* Mo3CP2 (space group R32), O substituting for C, 1 in 4: DFT (LDA) (remark: doubtful: it includes the strain energy of another functional's geometry) ΔE_sub -1.74 eV
* PbSiC2 (space group P3m1), Al substituting for Si (site 3 of 3), 1 in 12: PET-MAD-S 1.6 (machine-learned potential) ΔE_sub 0.09 eV
* WSiC2 (space group P3m1), Nb substituting for W (site 1 of 2), 1 in 8: DFT (LDA) (remark: doubtful: it includes the strain energy of another functional's geometry) ΔE_sub -0.60 eV
* Co2Ni2Si7Ge (space group Fmm2), As_Si (site 1 of 5), site fraction 1/14: DFT-PBEsol (remark: doubtful: it includes the strain energy of another functional's geometry) ΔE_sub 0.92 eV
* TaNbCN (space group P3m1), P_C, site fraction 1/9: SCAN (remark: doubtful: it includes the strain energy of another functional's geometry) ΔE_sub 2.33 eV
* ZrSeTe (space group P-3m1), As_Se, site fraction 1/8: PBE+D3(BJ) ΔE_sub 1.52 eV
* CuAl2-type Ta2Ni (space group I4/mcm), Co substituting for Ni, 1 in 8: DFT-r2SCAN ΔE_sub 0.17 eV
* Sc2InAl3N6 (space group P31m), Ge substituting for N (next to 3 Al and 1 In), 1 in 18: DFT-PBEsol ΔE_sub 4.72 eV
* NaCl-type AgCl, Cu_Ag, site fraction 1/16: DFT-PBEsol (remark: doubtful: it includes the strain energy of another functional's geometry) ΔE_sub 0.31 eV
* TaWMo (space group I4mm), Ti_Ta, site fraction 1/9: r²SCAN+SOC (remark: doubtful: it includes the strain energy of another functional's geometry) ΔE_sub 0.08 eV
* SiGe (space group I-4m2), S substituting for Ge (next to 2 Ge and 2 Si), under -0.8% of biaxial strain in the (001) plane, 1 in 15: DFT-PBEsol ΔE_sub 1.06 eV
* dolomite-type SrB2SnO6, In_Sn, site fraction 1/4: DFT-PBE ΔE_sub 2.12 eV